DFT results

amorphous SiO2 with 4.1 OH per nm², reaction O-H* + MoOCl4 → O-MoOCl3* + HCl at a full inhibitor layer of butylphosphonic acid (bound by BuPO3H2 + OH* → PC4H10O3* + H2O; 3.4 per nm²), 1.45 nm² cell, gas at 10 Pa by transition-state theory on r2SCAN+rVV10 (remark: not checked against measurements; from a constrained structure, not a true saddle; one patch of a glass that a learned potential made; the slab has a lower form; the true top may be higher; with estimated vibrations) => log10 of the prefactor of the reaction from the adsorbed state in s⁻¹ (400 °C) 11.7, log10 of the rate constant of the reaction from the adsorbed state in s⁻¹ (400 °C) -9.5
Cu2O(100) surface bearing 5.6 bridging OH groups per nm², representing the native oxide of copper, reaction Mo(cht)(CO)3 → C10H7MoO3* + H* (by C-H scission; Mo(cht)(CO)3 = tricarbonyl(cycloheptatriene)molybdenum), 1.43 nm² cell, gas at 10 Pa by transition-state theory on r2SCAN+rVV10 (remark: this method missed its lab check on sticking probabilities; with estimated vibrations) => log10 of the prefactor of the reaction from the adsorbed state in s⁻¹ (250 °C) 11.8, log10 of the rate constant of the reaction from the adsorbed state in s⁻¹ (250 °C) -2.2
bare TiN(100) surface, reaction Mo(PhEt)2 → Mo(PhEt)* + PhEt* (Mo(PhEt)2 = bis(ethylbenzene)molybdenum) at a full inhibitor layer of acetylacetone (enol) (bound by Hacac → C5H7O2* + ½ H2; 3.4 per nm²), 1.78 nm² cell, gas at 10 Pa by transition-state theory on r2SCAN+rVV10 (remark: not checked against measurements; a surface atom is drawn up, over an unknown barrier; from a constrained structure, not a true saddle; with estimated vibrations) => log10 of the prefactor of the reaction from the adsorbed state in s⁻¹ (250 °C) 12.8, log10 of the rate constant of the reaction from the adsorbed state in s⁻¹ (250 °C) -62.6
amorphous HfO2 with 6.7 OH/nm², reaction MoCl5 → MoCl4* + Cl* at a full inhibitor layer of (dimethylamino)trimethylsilane (bound by SiMe3(NMe2) + H* → SiC3H9* + C2H7N; 2.5 per nm²), 1.19 nm² cell, gas at 10 Pa by transition-state theory on r2SCAN+rVV10 (remark: not checked against measurements; one patch of a glass that a learned potential made; with estimated vibrations) => log10 of the prefactor of the reaction from the adsorbed state in s⁻¹ (400 °C) 10.7, log10 of the rate constant of the reaction from the adsorbed state in s⁻¹ (400 °C) 2.9
non-crystalline Si3N4 with 4.3 surface NH2 and 4.3 surface NH per square nanometer, reaction [C5H7O2]* + Hf(NEtMe)4 → NEtMe* + [C5H7O2]Hf(NEtMe)3 (Hf(NEtMe)4 = tetrakis(ethylmethylamido)hafnium) at a full inhibitor layer of acetylacetone (enol) (bound by Hacac + NH2* → C5H7O2* + NH3; 3.4 per nm²), less one molecule per cell,, 1.16 nm² cell, gas at 10 Pa by transition-state theory on r2SCAN+rVV10 (remark: not checked against measurements; crowded by its periodic images; from a constrained structure, not a true saddle; its edge-sharing tetrahedra may be unusually reactive; one patch of a glass that a learned potential made; the slab has a lower form; with estimated vibrations) => log10 of the prefactor of the reaction from the adsorbed state in s⁻¹ (250 °C) 13.1, log10 of the rate constant of the reaction from the adsorbed state in s⁻¹ (250 °C) -25.7
pristine Cu(111), reaction Ru(EtCp)2 → Ru(EtCp)* + EtCp* (Ru(EtCp)2 = bis(ethylcyclopentadienyl)ruthenium) at a full inhibitor layer of acetic acid (bound by AcOH → C2H3O2* + ½ H2; 6.7 per nm²), less one molecule per cell,, 1.48 nm² cell, gas at 10 Pa by transition-state theory on r2SCAN+rVV10 (remark: not checked against measurements; an unconfirmed saddle; the inhibitors move aside, over an unknown barrier; with estimated vibrations) => log10 of the prefactor of the reaction from the adsorbed state in s⁻¹ (250 °C) 13.9, log10 of the rate constant of the reaction from the adsorbed state in s⁻¹ (250 °C) -18.0
amorphous Al2O3 with 7.2 OH/nm², reaction O-H* + HfCp2Cl2 → O-Hf(C5H5)Cl2* + CpH (HfCp2Cl2 = dichlorobis(cyclopentadienyl)hafnium), 1.11 nm² cell, gas at 10 Pa by transition-state theory on r2SCAN+rVV10 (remark: this method missed its lab check on sticking probabilities; one patch of a glass that a learned potential made; the slab has a lower form; with estimated vibrations) => log10 of the prefactor of the reaction from the adsorbed state in s⁻¹ (250 °C) 12.4, log10 of the rate constant of the reaction from the adsorbed state in s⁻¹ (250 °C) 3.9
pristine Ru(0001), reaction Hf(MeCp)2Me(OMe) → Hf(MeCp)2(OMe)* + Me* (Hf(MeCp)2Me(OMe) = methoxo(methyl)bis(methylcyclopentadienyl)hafnium) at a full inhibitor layer of bis(dimethylamino)dimethylsilane (bound by SiMe2(NMe2)2 → SiC6H17N2* + ½ H2; 1.9 per nm²), 1.57 nm² cell, gas at 10 Pa by transition-state theory on r2SCAN+rVV10 (remark: not checked against measurements; an unconfirmed saddle; the inhibitors move aside, over an unknown barrier; with estimated vibrations) => log10 of the prefactor of the reaction from the adsorbed state in s⁻¹ (250 °C) 10.4, log10 of the rate constant of the reaction from the adsorbed state in s⁻¹ (250 °C) -5.0
bare W(110), reaction Mo(PhEt)2 → C16H19Mo* + H* (by C-H scission; Mo(PhEt)2 = bis(ethylbenzene)molybdenum) at a full inhibitor layer of acetic acid (bound by AcOH → C2H3O2* + ½ H2; 7.4 per nm²), 1.48 nm² cell, gas at 10 Pa by transition-state theory on r2SCAN+rVV10 (remark: not checked against measurements; a structure isn't fully relaxed; from a constrained structure, not a true saddle; the inhibitors move aside, over an unknown barrier; with estimated vibrations) => log10 of the prefactor of the reaction from the adsorbed state in s⁻¹ (250 °C) 11.6, log10 of the rate constant of the reaction from the adsorbed state in s⁻¹ (250 °C) -34.0
Si(100)-(2×1), with one H on each dimer atom, reaction Si-H* + HfCpCl3 → Si-HfCl3* + CpH (HfCpCl3 = trichloro(cyclopentadienyl)hafnium), 1.18 nm² cell, gas at 10 Pa by transition-state theory on r2SCAN+rVV10 (remark: this method missed its lab check on sticking probabilities; the saddle may be that of another motion; with estimated vibrations) => log10 of the prefactor of the reaction from the adsorbed state in s⁻¹ (250 °C) 11.9, log10 of the rate constant of the reaction from the adsorbed state in s⁻¹ (250 °C) -7.8
pristine Mo(110), reaction Hf(NEtMe)4 → Hf(NEtMe)3* + NEtMe* (Hf(NEtMe)4 = tetrakis(ethylmethylamido)hafnium), 1.12 nm² cell, gas at 10 Pa by transition-state theory on r2SCAN+rVV10 (remark: this method missed its lab check on sticking probabilities; an unconfirmed saddle; crowded by its periodic images; with estimated vibrations) => log10 of the prefactor of the reaction from the adsorbed state in s⁻¹ (250 °C) 13.4, log10 of the rate constant of the reaction from the adsorbed state in s⁻¹ (250 °C) 8.5
amorphous TiO2 with 4.1 OH/nm², reaction [C5H5N]H* + Ru(EtCp)2 → [C5H5N]Ru(EtCp)* + EtCpH (Ru(EtCp)2 = bis(ethylcyclopentadienyl)ruthenium) at a full inhibitor layer of pyridine (bound by pyridine + H* → C5H6N*; 1.4 per nm²), 1.46 nm² cell, gas at 10 Pa by transition-state theory on r2SCAN+rVV10 (remark: not checked against measurements; one patch of a glass that a learned potential made; the reference layer relaxed to a lower form; with estimated vibrations) => log10 of the prefactor of the reaction from the adsorbed state in s⁻¹ (250 °C) 12.7, log10 of the rate constant of the reaction from the adsorbed state in s⁻¹ (250 °C) -11.9